First-principles data

Formula; Space group; Case; Functional; Remark; Result
bixbyite Y₂O₃; -; Sb_Y center, Y site with O coordination number 6 and average bond distance 2.28 Å, supercell moment 0 μB for charge 0, 1 μB for charge -1, metastable atomic arrangement for charge -1; HISS; "one charge is never the lowest (negative U); such values missed their lab check"; vertical photoionization energy for electron emission from charge state -1 2.94 eV
Mn5 cluster adsorbed on clean TaC(100); -; adsorption only, no surface reaction; GGA-PBEsol; the same calculation in r2SCAN+rVV10 missed its lab check; total energy difference, heaped or upright configuration minus flat-lying configuration -0.04 eV
Zr; P63/mmc; interstitial Be; optB86b-vdW on r²SCAN geometries; not checked against measurements; E_sol(Be) vs. bulk Be 1.38 eV
a-InGaZnO₄ (cooling rate 3 K/ps); -; "In atom (bonded to 5 O; 3.95 Å from the defect) at an O vacancy holding one H (charge -1; as H on metal; the missing O was bonded to 1 In, 1 Ga and 2 Zn; nearest metals Zn at 1.3 Å, Ga at 1.9 Å, Zn at 1.9 Å, In at 2.6 Å and Ga at 3.2 Å)"; r²SCAN; "not checked against measurements; a learned potential made the glass; it may ionize in a larger cell; metals trap two of the electrons, and in HSE06 such forms are almost never as stable as charge +1; without the cell's charged background, about 0.2 eV higher per unit of positive charge; with the core hole its sign may differ"; "initial-state In 1s core-level shift (CLS) from the mean In binding energy in the defect-free film -0.15 eV; In 1s binding energy shift in the initial-state approximation, relative to the same atom without the defect -0.09 eV"
aqueous conversion of [CeF3(H2O)4] (distorted pentagonal bipyramidal, doublet) to [CeF3(H2O)3] (octahedral, doublet); -; reaction balanced with liquid water; r²SCAN-D4/SMD//B3LYP-D4 with no outer waters; "not checked against measurements; Ce's f orbital was held fixed, which can move it by several kJ/mol"; standard-state Gibbs free energy change (25 °C) -1.9 kJ/mol
TiN; Fm3̄m, #225; kink in a ledge lying along [010] on the (100) surface plane, unreconstructed vicinal (13 1̄ 3) surface, kink spacing 6.3 Å, terrace width 9.1 Å, kink short by 0.5 N atoms relative to bulk and terraces, mean over N atoms with 5 neighbours within 2.53 Å; GGA-PBEsol; -; "displacement u⊥ from the bulk lattice site (normal to the vicinal plane, positive outwards) 0.04 Å; average change from bulk in the lengths of bonds to neighboring atoms -0.4 %"
vacant Si site near the interface between a SiO₂ overlayer and Si₀.₇₅Ge₀.₂₅(001) constrained to the in-plane lattice of Si; -; at a depth of 3.5 Å in the Si₀.₇₅Ge₀.₂₅ from interface 1, with 1 Ge + 3 Si as nearest neighbors; HSE; "one site in one model; a nearby site is lower; a lower state of another sort isn't counted; includes a wider rearrangement of the stack; not converged with the cell's size; this method missed its lab check; includes rebonding"; "position of the vertical -1 → -2 level above the top of the valence band of Si₀.₇₅Ge₀.₂₅ 1.07 eV; energy gained by relaxing the defect in charge state -2 from the geometry of charge state -1 0.32 eV; position of the vertical -2 → -1 level above the top of the valence band of Si₀.₇₅Ge₀.₂₅ 0.52 eV; energy gained by relaxing the defect in charge state -1 from the geometry of charge state -2 0.23 eV; ΔQ (-1/-2) 18.4 amu^½ Å"
monoclinic Ga₂O₃; -; Ca_Ga-Si_Ga pair, charge +1, spin 1/2, on the Ga site with 4 O at a mean 1.84 Å and the Ga site with 6 O at a mean 2.00 Å, about C1 symmetry, nucleus: Ca with 6 O at 2.18 to 2.32 Å, part of the defect, 2.32 Å from the atom with the most spin; DD-PBE0 on HSE06 geometries; the isotropic part lacks core polarization; "⁴³Ca Fermi contact coupling 2.44 MHz; anisotropic ⁴³Ca hyperfine constant b (A∥ = a + 2b) -0.28 MHz"
the reaction SiFN(CH3)2* → N(CH3)2* + SiF* on Ni/Si-terminated NiSi(010) (axes b < a < c); -; -; RPBE//rev-vdW-DF2; -; activation energy from the adsorbed reactant 0.22 eV
amorphous In-Ga-Zn-O (In:Ga:Zn = 1:2:1); -; O atom (bonded to 1 In, 1 Ga and 2 Zn at 1.93 to 2.28 Å), quenched structure 7, no defects; r²SCAN; "such values missed their lab check; a learned potential made the glass"; "oxygen-17 quadrupolar coupling C_Q 3.47 MHz; EFG asymmetry parameter η 0.16"
Sb at the Σ17 (530)/[001] STGB of body-centered cubic Mo; -; 0.87 nm² per solute atom; r²SCAN; this method missed its lab check; segregation energy at the most stable site, relative to a substitutional site in bulk Mo (negative = favorable segregation) -0.87 eV
H-covered AlN(0001̄) surface; -; reaction GaCH3(g) + H* → GaH(CH3)* (insertion in a surface bond) at a surface N atom, 0.75 ML H coverage, 1.00 nm² surface cell; r²SCAN+rVV10; not checked against measurements; "adsorption energy before reaction (negative if bound) -1.29 eV; energy of the product relative to the separated reactants -1.62 eV"